Computed values

Compound; Space group; System; Method; Remark; Result
WMnNiAl; F-43m; +4.5% shear strain between [001] and [110]; vdW-DF-C09; -; "DOS near EF (about ±0.2 eV) 1.171 states/eV per atom; Fermi-surface average of vF 2.470 10⁵ m/s; strain energy 10.21 meV per atom; τ 5.861 GPa"
Fe1 Nb1 V1; Imma, orthorhombic; ε_biax = +1.2% in the (010) plane; DFT (PBEsol); -; "DOS near EF (about ±0.2 eV) 1.389 states/eV per atom; strain energy 4.990 meV per atom; direction-averaged in-plane stress σip (positive for tension) 4.659 GPa"
Ru2CoAl3; P4/mmm; -; r2SCAN+rVV10; -; formation enthalpy -0.64 eV/atom
BaRh2Sn2; I4/mmm; -; DFT (PBEsol); without LO-TO splitting; maximum zone-center phonon frequency (no LO-TO splitting) 223 cm-1
TaW2Nb; F-43m; -; DFT (LDA); -; "DOS near EF (about ±0.2 eV) 0.629 states/eV per atom; Hill shear modulus 90.39 GPa; Young's modulus (Voigt–Reuss–Hill average) 243.9 GPa; second-order elastic constant C11 427.1 GPa; second-order elastic constant C12 190.2 GPa; second-order elastic constant C44 75.35 GPa"
Mo3SSe4Te; Cm; -; GFN1-xTB (tight binding); doubtful: it relaxed to a cell whose proportions differ from the given one's by over 8%; K0 56 GPa
Ru3 Sc2 Si3 Zr1; Amm2, orthorhombic; -; DFT (PBEsol); -; "min. optical phonon freq. at Γ (imag. as negative) 143.6 cm-1; electron-phonon coupling constant λ 0.372; electron mean free path at 300 K 4.561 nm"
Cd3 Ni2 Zr1; P6/mmm, hexagonal; -; PET-OMat-S (machine-learned potential); -; formation enthalpy 0.09 eV/atom
BaAuZn2Ga; I4mm; -; MACE-MPA-0 (machine-learned potential); -; min. optical phonon freq. at Γ (imag. as negative) 51.36 cm-1
Cl6 Hg1 Pt1; C2/m, monoclinic; ε = +3% along [001], all other strain components zero; r2SCAN+D3(BJ); -; calculated direct band gap 1.570 eV
In3 Pd2; P-3m1, trigonal; uniaxial strain ε = -1% along [11-20]; PET-OMat-S (machine-learned potential); -; atomic volume 20.7 Å3/atom
Al1 Cu1; P6/mmm, hexagonal; ε = +2.4% along [1-100], all other strain components zero; DFT (r2SCAN); -; min. optical phonon freq. at Γ (imag. as negative) 92.10 cm-1
Cl1 Sb1 Se1; P6_3mc, hexagonal; -; HSE06+D3(BJ); -; formation enthalpy -0.54 eV/atom
K3InBr4; I4/mmm; -; r2SCAN+SOC; -; formation enthalpy -1.76 eV/atom
Fr1 Sc1 Te2; P6_3/mmc, hexagonal; -; DFT (r2SCAN); without LO-TO splitting; maximum zone-center phonon frequency (no LO-TO splitting) 240 cm-1
Ag2 Pd3 Pt1 S6; P-3m1, trigonal; at 16 GPa; r2SCAN+SOC; -; atomic volume 15.9 Å3/atom
Br1 Cl5 Lu1 Na3; P1, triclinic; -; DFT (PBEsol); -; conduction-band effective mass 0.39 m0
F6 Ga1 Ni1; R-3, rhombohedral; -; WC; -; magnetic moment 0.12 Bohr magnetons per atom
In4 N3 P1; Cm, monoclinic; -; DFT (PBEsol); -; "Hill shear modulus 39.72 GPa; Young's modulus (Voigt–Reuss–Hill average) 105.9 GPa; νH 0.333; HV (empirical estimate) 5.997 GPa; polycrystalline longitudinal sound velocity 5.035 km/s; polycrystalline transverse sound velocity 2.521 km/s"
Al3 As1 B1 P3; Pmm2, orthorhombic; -; GFN1-xTB (tight binding); -; K0 81 GPa
Ni1 Sc2 Zn1; P4/mmm, tetragonal; -; DFT (PBEsol); doubtful; Fermi-surface average of vF 4.242 10⁵ m/s
Ga1 Li1 Ni1 Sr1; R3m, rhombohedral; -; LDA (VWN); -; "DOS near EF (about ±0.2 eV) 0.659 states/eV per atom; Fermi-surface average of vF 4.133 10⁵ m/s"
Cd2 P3 Sb1 Si2; C2, monoclinic; -; r2SCAN+rVV10; -; formation enthalpy -0.16 eV/atom
NiAs-type ScTe; P63/mmc; -1.5% uniaxial strain along [11-20]; DFT (PBEsol); -; "DOS near EF (about ±0.2 eV) 0.805 states/eV per atom; Fermi-surface average of vF 3.156 10⁵ m/s; strain energy 1.380 meV per atom; applied uniaxial stress (σ > 0 for tension) -1.081 GPa"
Cd3 S2 Se2 Zn1; R3m, rhombohedral; -; AM05; doubtful: it includes the strain energy of another functional's geometry; formation enthalpy -0.43 eV/atom
Ga1 Ir2 Ta1; I4/mmm, tetragonal; -; DFT (PBEsol); -; "DOS near EF (about ±0.2 eV) 0.274 states/eV per atom; Fermi-surface average of vF 4.072 10⁵ m/s; Hill shear modulus 88.65 GPa; Young's modulus (Voigt–Reuss–Hill average) 240.5 GPa; second-order elastic constant C11 343.5 GPa; second-order elastic constant C12 266.8 GPa"
Ni2CuZn4; I4/mmm; -; TM; -; atomic volume 13.0 Å3/atom
Al2 P1 Sb1; Pmc2_1, orthorhombic; at 2 GPa; DFT (LDA); -; calculated direct band gap 0.794 eV
Ag2 Li1 P2 Y1; P-3m1, trigonal; -; DFT (PBEsol); -; K0 90 GPa
Ca1 Mg1; Pm-3m, cubic; in the CaZn lattice; BLYP; -; "DOS near EF (about ±0.2 eV) 0.818 states/eV per atom; Fermi-surface average of vF 5.130 10⁵ m/s; Drude plasma energy ħω_p averaged over directions 5.273 eV; bulk resistivity × MFP, directional mean 10.90 10⁻¹⁶ Ω m²"
pyrite-type GeN2; Pa-3; at 15 GPa; DFT (PBEsol); -; atomic volume 8.1 Å3/atom
Ge1 Si4 Sn3; Pmm2, orthorhombic; -; DFT (PBEsol); -; "polycrystalline transverse sound velocity 2.937 km/s; Debye temperature ΘD from the average sound velocity 331.0 K"